Q: What does transition-state theory on HSE06-D3(BJ)//r2SCAN+rVV10 give for the reaction SiH4(g) + Cl* → SiH3* + HCl(g) (exchange with a surface group; the two bonds swap partners) at a surface Sn atom next to Ge on Cl-covered Ge(001)-2×1 (2.56 nm² cell) (remark: not checked against measurements)?
A: The log10 r (r in s⁻¹ per free site), from the gas phase at 1 Torr and 300 °C is -9.1, the log10 r (r in s⁻¹ per free site), from the gas phase at 1 Torr and 400 °C is -7.3, the log10 r (r in s⁻¹ per free site), from the gas phase at 1 Torr and 500 °C is -5.9, the base-10 logarithm of the rate constant (s⁻¹) at 300 °C, with the adsorbed state as the initial state is -1.4 and the base-10 logarithm of the rate constant (s⁻¹) at 400 °C, with the adsorbed state as the initial state is 0.7.

Task: estimate the ωB97M-V/SMD//B3LYP-D4 result for the aqueous reaction of water with the AlN model cluster Al(NH2)2(NH3)-NHAl(NH2)2(NH3) that breaks the Al–N bond (neat H₂O, hydrolytic route, 3 added explicit H₂O) (remark: this method missed its lab check; the change with temperature is unreliable; the metal has fewer neighbors than in many solids, so may react far more easily than its film; the metal may hold too few waters; ωB97M-V's barriers on metals are below measured ones; forms with a further bridge, which can be much lower, were left out).
Answer: Gibbs free energy barrier at 80 °C (largest rise from the reactants or any preceding minimum) 33.1 kJ/mol, per-bond log10 TST rate (rate in s⁻¹) in water alone at T = 80 °C 8.0, Gibbs free energy barrier at 160 °C (largest rise from the reactants or any preceding minimum) 33.2 kJ/mol and per-bond log10 TST rate (rate in s⁻¹) in water alone at T = 160 °C 8.9

Q: What does DFT-PBEsol give for Ge at the Mo/TiN coincidence phase boundary, (110) plane of Mo against the Ti-terminated (111) plane of TiN (one solute per 0.98 nm² of interface, lattice-matched at 14:13 surface cells with a 0.8° twist, mismatch strain of 0.2% and -2.7% taken up by TiN) (remark: the same calculation in r2SCAN missed its lab check; an idealized interface, with no sites tried inside the TiN)?
A: The Rice-Wang ΔW_sep per solute, solute retained on the cleaved Mo surface (< 0 embrittling) is -0.96 eV.

Task: estimate the r2SCAN+rVV10 result for the band of the O-H stretch of weakly hydrogen-bonded OH bonded to Si (one mode per cell) at the reacting site before the step O-SiMe3* + SiH2(NEt2)2 → O-SiH2(NEt2)* + SiMe3(NEt2) (earlier: SiMe3(NMe2) binds at O-H and loses NMe2 as HNMe2) on α-cristobalite SiO2(101) surface with 4.9 single silanol groups per nm² (cell area 1.6 nm²).
Answer: avg. bond length (stretching bonds) 0.968 Å, Cartesian interatomic force constant along the bond 47.1 eV/Å² and length of the H···O hydrogen bond 2.30 Å

Task: estimate the r2SCAN+rVV10 result for Si0.5Ge0.5(100) with OH on each dimer's Si and H on its Ge, on alternate sides of the row, with adsorbed RuO4 (molecular adsorbate, areal density 0.82 nm⁻²) (remark: one random arrangement of the alloy; at best metastable, as a reacted form is lower in r2SCAN+rVV10; a bond of the surface opens).
Answer: minimum O-Si distance between adsorbate O and surface Si 1.68 Å and maximum adsorption-induced Ru–O bond length change 0.229 Å

Q: What does RPBE ΔSCF on r2SCAN+rVV10 geometries give for a C atom (bonded to H and 2 C, and to Rh of the surface; one of 4 alike) of intact adsorbed CpH on bare Rh(111) (coverage 1.01 per nm²) (remark: not checked against measurements)?
A: The core-level C 1s binding-energy shift (relative to C bonded to H and 2 C in gaseous CpH, a mean over 4 such atoms, after adding the adsorbate-free surface's work function) is -1.38 eV.

Task: estimate the HISS result for fluorine interstitial close to the amorphous HfO2/amorphous InGaZnO4 interface (5.0 Å into the amorphous InGaZnO4 from interface 2, bonded to 1 In + 1 Zn at charge -1, Fermi level at the VBM of amorphous InGaZnO4, against F2 molecules) (remark: one site in one model; not checked against measurements).
Answer: E^f (q = -1) 0.26 eV

Q: What does RPBE//rev-vdW-DF2 give for CH3OH adsorbed on Ru(0001) precovered with 11.8 F per nm² (1.02 nm² cell) (remark: the same calculation in rev-vdW-DF2 missed its lab check on clean surfaces)?
A: The ΔE_ads (negative for stable adsorption) is -0.54 eV and the weakening of adsorption relative to the clean surface (positive if weaker) is -0.42 eV.

Q: What does ωB97M-V/SMD//B3LYP-D4 give for the oxidation of the Ge–Si bond in GeH(OH)2-SiH3 (a cluster model of SiGe) by aqueous H2O2 in the presence of HF (microsolvated by 3 additional waters, 1 M etchant with its components preassociated, oxidation via a stepwise route) (remark: this method missed its lab check; the change with temperature is unreliable; B3LYP-D4 and ωB97M-V disagree, so the saddle may be misplaced; ωB97M-V's barriers for Ge and SiGe are far above those from measured etch rates)?
A: The Gibbs free energy barrier at 80 °C (largest rise from the reactants or any preceding minimum) is 83.4 kJ/mol and the decadic logarithm of the Eyring–Polanyi rate per bond in s⁻¹ at 80 °C with the pre-formed etchant complex at 1 mol dm⁻³ is 0.5.

Q: What does HSE06 ΔSCF on r2SCAN geometries give for a hydroxyl's O at interstitial H (charge +1) in amorphous In-Ga-Zn-O (In:Ga:Zn = 3:2:1) (remark: a learned potential made the glass; without the cell's charged background, about 0.2 eV higher per unit of positive charge; some sites include a lasting rearrangement of the glass)?
A: The mean core-level binding-energy shift ΔEB of O 1s (4 sites bonded to 2 In and 1 Zn, zero at the O average of the defect-free film) is 1.31 eV and the mean core-level binding-energy shift ΔEB of O 1s (5 sites bonded to 1 In and 1 Ga, zero at the O average of the defect-free film) is 1.57 eV.

Q: What does r2SCAN on r2SCAN+rVV10 geometries give for a Cl atom (in Cl3Nb; bonded to Nb, and to Si of the surface; Cl-Nb 2.91 Å, Cl-surface Si 2.13 Å) of reacted NbCl5 (split into Cl3Nb (on Ni and Si), Cl (on Si) and Cl (on Ni and Si)) on pristine (010) facet of Pnma NiSi (smallest lattice constant b) (surface concentration Γ = 0.89 nm⁻²) (remark: the thin slab distorts; the surface is metastable, as it has a lower form; other products may be lower)?
A: The Bader atomic charge q(Cl) in the electronic ground state is -0.72 e, the Bader charge of Cl with the core hole (hole charge included) is -0.08 e and the extra electrons in the adsorbate's Bader volumes with the core hole relative to the ground state (overestimate of charge transfer) is 0.58.

Task: estimate the harmonic transition-state theory on optB88-vdW//rev-vdW-DF2 result for the reaction Al(iPr-amd)Cl* → AlCl* + iPr-amd* on Al/Cu-terminated η2-CuAl(001) (axes b < c < a) (iPr-amd: N,N'-diisopropylacetamidinate) (remark: the same calculation in rev-vdW-DF2 missed its lab check on barriers; DFT didn't follow the whole path).
Answer: log₁₀ of the forward rate constant kf (s⁻¹) at 200 °C -2.0, log₁₀ of the forward rate constant kf (s⁻¹) at 300 °C 0.9, log₁₀ of the forward rate constant kf (s⁻¹) at 400 °C 2.9 and log10 of the reverse rate constant in s⁻¹ at 300 °C, per site at unit coverages 3.0

Q: What does DFT-r2SCAN give for In on Si's site next to interstitial Fe in diamond cubic Si in Fd-3m (in its lowest form at each charge)?
A: The relaxation volume (charge state +1, electron reservoir at the VBM) is 16.0 Å3, the V_rel (q = +1, EF = CBM) is 13.2 Å3, the biaxial strain coefficient of the defect formation energy ((001) plane, tensile positive), lowest value over all orientations, charge state +1, Fermi energy at the valence-band edge is -134 meV/%, the max. slope of formation energy vs. (001) biaxial tensile strain across orientational variants of the defect, q = +1, EF = VBM is -99 meV/%, the strain derivative of the defect formation energy for uniaxial stress along [110] (tensile strain positive), charge state +1, EF at the VBM, minimum over defect orientations is -73 meV/% and the max. dE_f/dε over orientations (uniaxial stress ∥ [110], tensile ε > 0, q = +1, EF = E_VBM) is -20 meV/%.

Q: What does PBE0-D3(BJ)/SMD//B3LYP-D4 with no outer waters and a literature proton hydration energy give for the protolytic equilibrium [Mg(C4H4O6)(H2O)5] ⇌ H⁺ + [Mg(C4H3O6)(H2O)4]⁻ + H2O in aqueous medium (ligand, in any protonation state: L-tartrate) (remark: the same calculation in ωB97M-V/SMD missed its lab check; the method's mean absolute error on like measurements is 4.1 log units)?
A: The negative base-10 logarithm of the acid dissociation constant at 25 °C is 16.6.

Q: What does DFT-HSE06 give for Ir on Zr's site in monoclinic ZrO2 in P21/c (charge +1, spin 1, about C1 symmetry, nucleus: Zr with 7 O at 2.02 to 2.37 Å, 3.43 Å from the atom with the most spin) (remark: the ground state is unsure)?
A: The ∫(ρ↑ − ρ↓) dV over the atom's Voronoi cell is 0.003 electrons, the integrated s spin density inside the atomic PAW sphere is 0.001 electrons, the integrated p spin density inside the atomic PAW sphere is 0.001 electrons and the d-orbital spin population in the atom's PAW sphere is 0.001 electrons.

Task: estimate the DFT-HSE06 result for near-interface Mg_Ga plus H in an a-SiO2/a-InGaZnO4 stack (in the amorphous InGaZnO4, 2.7 Å away from interface 1) (remark: one site in one model; this method missed its lab check).
Answer: isotropic 17O hyperfine splitting constant of the atom bearing the most spin density, in the +1 charge state -53.8 MHz

Q: What does harmonic transition-state theory on optB88-vdW//rev-vdW-DF2 give for the reaction CH3OH* → CH2OH* + H* on Mo(110) precovered with 7.1 CO per nm² (1.12 nm² cell) (remark: the same calculation in rev-vdW-DF2 missed its lab check on clean surfaces' barriers)?
A: The log₁₀ of the forward rate constant kf (s⁻¹) at 200 °C is 4.3, the log₁₀ of the forward rate constant kf (s⁻¹) at 300 °C is 5.7, the log₁₀ of the forward rate constant kf (s⁻¹) at 400 °C is 6.6 and the log10 of the reverse rate constant in s⁻¹ at 300 °C, per site at unit coverages is 5.7.

Q: What does DFT-r2SCAN give for C on O's site with added H near the interface of amorphous HfO2 on amorphous In3GaZn2O8 (0.5 Å into the amorphous In3GaZn2O8 from interface 1) (remark: one site in one model; a metastable level in HSE06; the glass itself may hold the carrier; the passivant doesn't stay bonded at the defect; includes a wider rearrangement of the stack; the same calculation in HSE06 missed its lab check)?
A: The thermodynamic transition level ε(+4/+3) relative to the valence band maximum of amorphous In3GaZn2O8 is 0.72 eV.

Task: estimate the DFT-r2SCAN result for a Ga atom (with a share of the trapped electrons; neighbours O at 1.88, 1.89 and 1.90 Å; nearest metal In at 2.67 Å; 1.61 Å from the defect) at an O vacancy (charge 0; the missing O was bonded to 1 In, 1 Ga and 2 Zn; nearest metals Ga at 1.6 Å, In at 1.6 Å, Zn at 2.7 Å, Zn at 2.9 Å and Ga at 3.1 Å) in amorphous In-Ga-Zn oxide (In:Ga:Zn = 1:1:2) (remark: a learned potential made the glass).
Answer: number of s electrons gained within the atom's sphere on introducing the defect 0.08

Q: What does rev-vdW-DF2 give for Pb-for-Ga substitution in a freestanding monolayer of GaS (remark: such values missed their lab check)?
A: The (1+/0) charge transition level above the VBM is 1.14 eV, the donor ionization energy (1+/0) is 1.29 eV, the Fermi-level position of the +1/0 charge-state transition, with the vacuum level as zero is -5.30 eV, the acceptor ionization energy (0/1−) is 1.71 eV, the (0/1−) charge transition level below the CBM is 0.72 eV and the Fermi-level position of the 0/-1 charge-state transition, with the vacuum level as zero is -4.73 eV.

Q: What does DFT-r2SCAN give for Y_Zr in HfZrO4 in Pc (spin-polarized, total moment 2 μB at charge state +1 and 1 μB at charge state 0) (remark: the same atoms are lower as another defect; one charge would lose its carrier to a band; such values missed their lab check)?
A: The effective harmonic phonon energy of the q = +1 potential energy curve in the +1/0 configuration coordinate diagram is 23 meV, the reorganisation energy λ for q = 0, starting at the q = +1 equilibrium geometry is 0.80 eV, the Huang–Rhys factor in charge state 0, starting from the geometry of charge state +1 is 19, the effective harmonic phonon energy of the q = 0 potential energy curve in the +1/0 configuration coordinate diagram is 32 meV and the photoluminescence linewidth at 0 K for recombination of a conduction-band electron with the defect in charge state +1 is 0.43 eV.

Q: What does PBEsol ΔSCF on r2SCAN+rVV10 geometries give for a C atom (in CO; bonded to O, and to Pt of the surface) of the adsorbed product of the step Ru(dmbd)(CO)3 → Ru(dmbd)(CO)2* + CO* (dmbd = 2,3-dimethylbutadiene) on Pt(111) surface with a 1/4 ML (2×2) oxygen overlayer in fcc hollow sites (surface concentration Γ = 0.94 nm⁻²) (remark: not checked against measurements; the program warned about the relaxation's electronic state; the product may have lower forms)?
A: The C 1s CLS with the bare-surface work function added, vs. gaseous Ru(dmbd)(CO)3 (C site bonded to O and Ru) is -0.49 eV.

Q: What does harmonic transition-state theory on r2SCAN+rVV10//rev-vdW-DF2 give for the surface reaction NH3(ads) + Cl(ads) → NH2(ads) + HCl(ads) on Ir(111) bearing 7.8 preadsorbed Cl per nm² (surface cell area 1.03 nm²) (remark: the same calculation in rev-vdW-DF2 missed its lab check on clean surfaces' barriers; the layer rearranges into a higher form than its reference, and a lower one may exist; the barrier may be too high, as the path starts above the reactants' lowest state; the search may have missed a lower arrangement of the layer)?
A: The log10 of the forward rate constant in s⁻¹ at 200 °C, per site at unit coverages is -4.3, the log10 of the forward rate constant in s⁻¹ at 300 °C, per site at unit coverages is -0.8, the log10 of the forward rate constant in s⁻¹ at 400 °C, per site at unit coverages is 1.6 and the log10 of the reverse rate constant in s⁻¹ at 300 °C, per site at unit coverages is 10.9.

Task: estimate the harmonic transition-state theory on RPBE//rev-vdW-DF2 result for the reaction NbCp2* → Nb(Cp)* + (Cp)* on Si-terminated NbSi2(10-12) (remark: an adsorbate's ring lies on the surface, and has nearly left its metal).
Answer: log₁₀ of the forward rate constant kf (s⁻¹) at 200 °C 12.4, log₁₀ of the forward rate constant kf (s⁻¹) at 300 °C 12.6 and log₁₀ of the forward rate constant kf (s⁻¹) at 400 °C 12.7